| crystal | space group | case | theory | result |
|---|---|---|---|---|
| AlNi₂Ti₃ | P4/mmm, No. 123 | - | PET-OMat-S (machine-learned potential) | shear modulus (Hill average) 42.91 GPa; Young's modulus (Hill average) 115.8 GPa; elastic constant C11 154.1 GPa; elastic constant C12 108.4 GPa; elastic constant C13 114.9 GPa; elastic constant C33 173.8 GPa |
| AsCa₂Cs₂P | P4mm, No. 99 | - | MACE-MPA-0 (machine-learned potential) | shear modulus (Hill average) 11.44 GPa; Young's modulus (Hill average) 29.59 GPa; elastic constant C11 49.43 GPa; elastic constant C12 11.23 GPa; elastic constant C13 17.82 GPa; elastic constant C33 27.30 GPa |
| Pd4Ag2ZnCd | P4/mmm | - | PET-MAD-S 1.6 (machine-learned potential) | shear modulus (Hill average) 32.76 GPa; Young's modulus (Hill average) 90.36 GPa; elastic constant C11 175.8 GPa; elastic constant C12 73.78 GPa; elastic constant C13 121.8 GPa; elastic constant C33 136.3 GPa |
| Hf₂InP | P6₃/mmc, No. 194 | - | SevenNet-0 (machine-learned potential) | shear modulus (Hill average) 36.91 GPa; Young's modulus (Hill average) 101.0 GPa; elastic constant C11 163.6 GPa; elastic constant C12 108.1 GPa; elastic constant C13 105.8 GPa; elastic constant C33 176.1 GPa |
| Fe₅NiPt₄ | P4/mmm, No. 123 | - | EAM (force field) | shear modulus (Hill average) 52.83 GPa; Young's modulus (Hill average) 145.3 GPa; elastic constant C11 291.6 GPa; elastic constant C12 135.8 GPa; elastic constant C13 181.8 GPa; elastic constant C33 194.7 GPa |
| K2NiH4 | I4/mmm | on the lattice of Rb2NiH4 | r²SCAN | shear modulus (Hill average) 6.93 GPa; Young's modulus (Hill average) 16.54 GPa; elastic constant C11 19.44 GPa; elastic constant C12 4.70 GPa; elastic constant C13 1.79 GPa |
| MgMo5Se8 | F-43m | - | MACE-MPA-0 (machine-learned potential) | shear modulus (Hill average) 14.86 GPa; Young's modulus (Hill average) 42.54 GPa; elastic constant C11 123.9 GPa; elastic constant C12 92.33 GPa; elastic constant C44 14.27 GPa; Poisson's ratio (Hill average) 0.431 |
| Pd2PtCu5 | Cmmm | - | PET-OMat-S (machine-learned potential) | shear modulus (Hill average) 46.11 GPa; Young's modulus (Hill average) 126.2 GPa; Poisson's ratio (Hill average) 0.368; longitudinal speed of sound in a polycrystal 4.411 km/s; transverse speed of sound in a polycrystal 2.017 km/s; elastic Debye temperature 285.7 K |
| CLiN | Pmmn, No. 59 | - | GGA-PBEsol | shear modulus (Hill average) 19.46 GPa; Young's modulus (Hill average) 48.81 GPa; longitudinal speed of sound in a polycrystal 6.081 km/s; elastic Debye temperature 512.5 K |
| C₃Ti₃Zr | Cmcm, No. 63 | at the lattice parameters of Ti₃VC₃ | MACE-MPA-0 (machine-learned potential) | shear modulus (Hill average) 157.6 GPa; Young's modulus (Hill average) 404.8 GPa; Poisson's ratio (Hill average) 0.284; longitudinal speed of sound in a polycrystal 9.506 km/s; transverse speed of sound in a polycrystal 5.223 km/s; elastic Debye temperature 776.6 K |
| BaLi₂Pd | Cmcm, No. 63 | - | PET-OMat-S (machine-learned potential) | shear modulus (Hill average) 18.18 GPa; Young's modulus (Hill average) 43.44 GPa; Poisson's ratio (Hill average) 0.195; longitudinal speed of sound in a polycrystal 3.420 km/s; transverse speed of sound in a polycrystal 2.106 km/s; elastic Debye temperature 233.2 K |
| F₆ZnZr | P3̄1c, No. 163 | - | GGA-PBEsol | shear modulus (Hill average) 25.73 GPa; Young's modulus (Hill average) 56.86 GPa; elastic constant C11 41.36 GPa; elastic constant C12 3.28 GPa; elastic constant C13 16.19 GPa |
| AgAs₂K₅ | R3̄m, No. 166 | at the lattice parameters of Rb₅AgAs₂ | PET-OMat-S+D3(BJ) (machine-learned potential) | shear modulus (Hill average) 5.99 GPa; Young's modulus (Hill average) 15.24 GPa; elastic constant C11 20.89 GPa; elastic constant C12 9.75 GPa; elastic constant C13 1.32 GPa; elastic constant C33 33.99 GPa |
| ZrW2TaC4 | C2/m | - | MACE-MPA-0 (machine-learned potential) | shear modulus (Hill average) 156.5 GPa; Young's modulus (Hill average) 396.3 GPa; Poisson's ratio (Hill average) 0.267; longitudinal speed of sound in a polycrystal 6.226 km/s; transverse speed of sound in a polycrystal 3.512 km/s; elastic Debye temperature 519.0 K |
| PbLa2Se3 | P-3m1 | - | SevenNet-0 (machine-learned potential) | shear modulus (Hill average) 10.82 GPa; Young's modulus (Hill average) 30.26 GPa; elastic constant C11 63.28 GPa; elastic constant C12 39.25 GPa; elastic constant C13 45.81 GPa; elastic constant C33 59.96 GPa |
| Cd₂InO₆Sb | R3, No. 146 | at the lattice parameters of Mg₂InSbO₆ | r²SCAN | shear modulus (Hill average) 70.63 GPa; Young's modulus (Hill average) 195.9 GPa; elastic constant C11 432.1 GPa; elastic constant C12 306.7 GPa; elastic constant C13 234.7 GPa |
| RbHg4P3 | R-3m | - | MACE-MPA-0 (machine-learned potential) | shear modulus (Hill average) 12.85 GPa; Young's modulus (Hill average) 34.12 GPa; elastic constant C11 71.08 GPa; elastic constant C12 35.82 GPa; elastic constant C13 20.06 GPa; elastic constant C33 33.76 GPa |
| GeNiSi | Pnma, No. 62 | - | PET-OMat-S (machine-learned potential) | shear modulus (Hill average) 45.76 GPa; Young's modulus (Hill average) 121.7 GPa; Poisson's ratio (Hill average) 0.330; longitudinal speed of sound in a polycrystal 5.409 km/s; transverse speed of sound in a polycrystal 2.727 km/s; elastic Debye temperature 374.7 K |
| AsGaS₄ | I4̄, No. 82 | at the lattice parameters of InAsS₄ | r²SCAN | shear modulus (Hill average) 13.50 GPa; Young's modulus (Hill average) 31.11 GPa; elastic constant C11 31.36 GPa; elastic constant C12 -4.29 GPa; elastic constant C13 14.18 GPa |
| SeSn₂ | P6₃/mmc, No. 194 | - | PET-MAD-S 1.6 (machine-learned potential) | shear modulus (Hill average) 11.51 GPa; Young's modulus (Hill average) 31.86 GPa; elastic constant C11 58.69 GPa; elastic constant C12 38.30 GPa; elastic constant C13 37.62 GPa; elastic constant C33 68.52 GPa |
| ClF₃H₂Li₆ | Cm, No. 8 | - | GGA-PBEsol | shear modulus (Hill average) 22.83 GPa; Young's modulus (Hill average) 57.95 GPa; Poisson's ratio (Hill average) 0.269; longitudinal speed of sound in a polycrystal 6.115 km/s; transverse speed of sound in a polycrystal 3.438 km/s |
| Ge₃Hf₂SiV₆ | C2, No. 5 | - | PET-OMat-S (machine-learned potential) | shear modulus (Hill average) 79.29 GPa; Young's modulus (Hill average) 203.1 GPa; Poisson's ratio (Hill average) 0.281; longitudinal speed of sound in a polycrystal 5.636 km/s; transverse speed of sound in a polycrystal 3.112 km/s; elastic Debye temperature 415.3 K |
| Sr4ZnCdSi4O2S12 | P-4 | - | r²SCAN | shear modulus (Hill average) 18.26 GPa; Young's modulus (Hill average) 48.42 GPa; elastic constant C11 84.03 GPa; elastic constant C12 35.40 GPa; elastic constant C13 25.10 GPa |
| Hg₅S₂Te₄Zn | P3m1, No. 156 | - | PET-OMat-S (machine-learned potential) | shear modulus (Hill average) 14.48 GPa; Young's modulus (Hill average) 38.47 GPa; elastic constant C11 60.55 GPa; elastic constant C12 26.06 GPa; elastic constant C13 23.91 GPa; elastic constant C33 68.56 GPa |